[DFT-r2SCAN] hcp Sc [P63/mmc]: magnetic moment = 0.68 μB per atom